First-principles data

Compound, Space group, Case, Functional, Remark, Result
Nb12BiSb3, Fm-3, -, r2SCAN, -, volume per atom 18.6 Å^3/atom
3R-CuInO2, -, "manganese-on-indium substitution (Mn_{In}), on 1 of 7 sublattice sites", r2SCAN, -, calculated max. energy gap near EF 0.432 eV; calculated E_LUMO − E_HOMO 0.000 eV
Rb4PtAs2, C2/m, -, PBEsol, -, density of states within about 0.4 eV of the Fermi energy 0.679 states/eV per atom
PdAu, Pmma, "(100) surface, 7.0 Å film", HSE06, doubtful: it includes the strain energy of another functional's geometry, surface formation energy 1.07 J m⁻²
Fe3Co5Ni2, Cm, "manganese-on-iron substitution (Mn_{Fe}) (site 1 of 3), on 1 of 9 sublattice sites", r2SCAN, -, density of states within about 0.4 eV of the Fermi energy 0.850 states/eV per atom; spin polarisation near the Fermi level -68.83 %; total spin magnetic moment of the cell 54.59 Bohr magnetons; largest local spin magnetic moment μ_spin 3.172 Bohr magnetons
ordered Mg1.5Zn0.5SnO4, Imm2, -, HSE06, -, calculated max. energy gap near EF 4.192 eV; calculated E_LUMO − E_HOMO 4.192 eV
YB6, Pm-3m, "rhenium-on-yttrium substitution (Re_{Y}), on 1 of 8 sublattice sites", r2SCAN, doubtful: a label or description may not fit the structure that was computed, cell length a 4.096 angstrom; mean dopant–neighbour distance over the 24 closest atoms 3.044 angstrom
Bi4Sb2SeTe8, P3m1, "neutral antisite bismuth on the antimony sublattice (Bi_{Sb}) (site 2 of 2), supercell size: 45 atoms, reference: pure elements", SevenNet-l3i5+D3(BJ) (machine-learned potential), -, ΔEf -0.26 eV
ordered Sn0.375Si0.625, I-42m, "bismuth-on-tin substitution (Bi_{Sn}) (site 2 of 2), on 1 of 15 sublattice sites", mTASK, -, calculated max. energy gap near EF 0.972 eV; calculated E_LUMO − E_HOMO 0.000 eV
CoTaNbSe6, Cm, -, r2SCAN+rVV10, -, crystal density 6.863 g/cc; average nearest-neighbor distance ⟨dNN⟩ 2.447 angstrom; cell length a 12.70 angstrom; cell parameter along the b axis 3.356 angstrom; lattice parameter c 10.42 angstrom; β (conventional cell) 118.5 deg
Mo3Cu4Al4, Cm, "neutral copper vacancy (V_{Cu}) (site 1 of 4), 33-atom simulation cell", PBEsol, -, density of states within about 0.4 eV of the Fermi energy 0.568 states/eV per atom
SrY2Sn9, P4/mmm, "Sb substituting for Sn (site 1 of 4), 1 in 18", rev-vdW-DF2, -, density of states within about 0.4 eV of the Fermi energy 0.517 states/eV per atom